DFT results

According to DFT (LDA), a neutral Sn vacancy in rutile SnO2 in P42/mnm (24-atom cell, Sn-rich) (remark: doubtful: it includes the strain energy of another functional's geometry) has a defect formation energy of 13.2 eV.
At the PBE+D3(BJ) level, a neutral Se vacancy (site 3 of 3) in Se5S in C2 (36-atom cell, Se-rich) shows a defect formation energy of 1.3 eV.
According to DFT-PBEsol, neutral Vac<sub>Pt</sub> (site 1 of 4) in Pt<sub>4</sub>GeSi<sub>3</sub> in No. 6 (32-atom cell, from the pure elements) has a defect formation energy of 1.8 eV.
According to DFT-PBEsol, neutral antisite vanadium on the Sr sublattice in Sr<sub>2</sub>ScVO<sub>6</sub> in No. 87 (30-atom cell, from the pure elements) has a defect formation energy of 3.5 eV.
At the SevenNet-l3i5 (machine-learned potential) level, a neutral O interstitial in ZrTi4N5 in I4/m (30-atom cell, from the pure elements) shows a defect formation energy of 0.6 eV.
According to PET-OMat-S (machine-learned potential), neutral S<sub>Se</sub> in Ge<sub>2</sub>SSe in No. 31 (under +2.4% of biaxial strain in the (010) plane (on the ordered crystal's own axes), 32-atom cell, from the pure elements) (remark: doubtful: it includes the strain energy of another functional's geometry) has a defect formation energy of -0.1 eV.
At the DFT-PBE level, neutral W<sub>Zr</sub> in ZrW<sub>2</sub> in No. 141 (under -2.4% of biaxial strain in the (001) plane, 24-atom cell, W-rich) shows a defect formation energy of 1.1 eV.
According to DFT (r2SCAN), a neutral Mo vacancy in TaMoS3Se in P3m1 (24-atom cell, from the pure elements) (remark: doubtful: it includes the strain energy of another functional's geometry) has a defect formation energy of 6.8 eV.
At the r2SCAN+D3(BJ)-ATM level, neutral H<sub>i</sub> in HfZr<sub>7</sub>N<sub>8</sub> in No. 12 (32-atom cell, from the pure elements) (remark: doubtful: it includes the strain energy of another functional's geometry) shows a defect formation energy of 1.3 eV.
According to DFT (LDA), neutral Vac<sub>Mg</sub> (site 1 of 2) in Mg<sub>4</sub>ZnO<sub>5</sub> in No. 166 (40-atom cell, from the pure elements) (remark: doubtful: it includes the strain energy of another functional's geometry) has a defect formation energy of 9.1 eV.
According to MACE-MPA-0 (machine-learned potential), neutral Na<sub>Lu</sub> in LuNaSSe in No. 109 (32-atom cell, from the pure elements) has a defect formation energy of 3.4 eV.
According to DFT-PBE, a neutral Zn vacancy (site 2 of 4) in MgCdZn4O6 in P1 (24-atom cell, from the pure elements) has a defect formation energy of 5.5 eV.
At the DFT (LDA) level, neutral Vac<sub>Se</sub> (site 1 of 3) in Nb<sub>2</sub>W<sub>2</sub>S<sub>5</sub>Se<sub>3</sub> in No. 156 (36-atom cell, from the pure elements) (remark: doubtful: it includes the strain energy of another functional's geometry) shows a defect formation energy of 2.4 eV.
At the DFT (r2SCAN) level, neutral Vac<sub>Hf</sub> in Hf<sub>2</sub>Zr<sub>2</sub>C<sub>3</sub>N in No. 166 (32-atom cell, from the pure elements) shows a defect formation energy of 7.1 eV.
At the PET-OMat-S+D3(BJ) (machine-learned potential) level, neutral Vac<sub>I</sub> (next to 3 Mg) in a sheet of CaMg<sub>2</sub>I<sub>6</sub> (27-atom cell, from the pure elements) shows a defect formation energy of 3.1 eV.
According to PET-OMat-S (machine-learned potential), neutral Vac<sub>Si</sub> (next to 3 C) in CSi<sub>3</sub> in No. 160 (28-atom cell, Si-rich) has a defect formation energy of -0.4 eV.
According to DFT-PBEsol, neutral Vac<sub>C</sub> (site 1 of 3) in 6H-SiC (48-atom cell, Si-rich) has a defect formation energy of 3.4 eV.
At the DFT (r2SCAN) level, a neutral Sb-on-Ga antisite (next to 4 As) in Ga3AlAs3Sb in Pm (32-atom cell, from the pure elements) (remark: doubtful: it includes the strain energy of another functional's geometry) shows a defect formation energy of 2.1 eV.
According to DFT-PBE, neutral H<sub>i</sub> in m-HfO<sub>2</sub> (24-atom cell, O-rich) has a defect formation energy of 2.6 eV.
At the rVV10 level, neutral Cu<sub>i</sub> in GeBi<sub>2</sub>Te<sub>4</sub> in No. 166 (28-atom cell, from the pure elements) shows a defect formation energy of 0.9 eV.
According to revPBE, a neutral Sb vacancy (site 2 of 4) in In5AlSb6 in Pmm2 (24-atom cell, from the pure elements) (remark: doubtful: it includes the strain energy of another functional's geometry) has a defect formation energy of 2.2 eV.
At the DFT-PBE level, neutral Cs<sub>I</sub> in CsI in No. 225 (32-atom cell, Cs-rich) (remark: doubtful: it includes the strain energy of another functional's geometry) shows a defect formation energy of 2.0 eV.
According to RPBE, neutral Vac<sub>N</sub> (site 2 of 6) in ScGa<sub>2</sub>Al<sub>3</sub>N<sub>6</sub> in No. 8 (36-atom cell, from the pure elements) (remark: doubtful: it includes the strain energy of another functional's geometry) has a defect formation energy of 4.2 eV.
According to DFT-PBE, neutral C<sub>i</sub> in TaCuAl<sub>10</sub> in No. 2 (36-atom cell, from the pure elements) (remark: doubtful: it includes the strain energy of another functional's geometry) has a defect formation energy of 1.1 eV.
At the DFT-PBEsol level, a neutral O interstitial in TiPtGe in R3m (under -0.5% of biaxial strain in the (111) plane, 24-atom cell, from the pure elements) shows a defect formation energy of -0.4 eV.
At the LAK level, neutral Vac<sub>Ru</sub> in TaRuN in No. 129 (24-atom cell, from the pure elements) (remark: doubtful: it includes the strain energy of another functional's geometry) shows a defect formation energy of 0.3 eV.
At the PET-OMat-S (machine-learned potential) level, neutral Vac<sub>C</sub> (site 4 of 8) in SiC<sub>4</sub> in No. 160 (40-atom cell, Si-rich) shows a defect formation energy of 5.2 eV.
At the PET-OMAD-S (machine-learned potential) level, a neutral Si vacancy in Ge7Si in R3 (32-atom cell, Si-rich) shows a defect formation energy of 0.9 eV.
At the PET-OMat-S+D3(BJ) (machine-learned potential) level, a neutral Se vacancy (6-fold site) in BiSbSeTe2 in Cm (30-atom cell, from the pure elements) shows a defect formation energy of 2.2 eV.
According to GFN1-xTB (tight binding), neutral Vac<sub>Ru</sub> in Ru in No. 225 (27-atom cell, from the pure elements) has a defect formation energy of 0.7 eV.
According to DFT (r2SCAN), neutral Vac<sub>Mg</sub> in MgRuSn<sub>4</sub> in No. 140 (24-atom cell, from the pure elements) has a defect formation energy of 0.7 eV.
According to SevenNet-l3i5 (machine-learned potential), neutral F<sub>i</sub> in SiGe in No. 51 (under +3% of biaxial strain in the (010) plane ({110} on the underlying cubic axes), 32-atom cell, Si-rich) has a defect formation energy of -1.4 eV.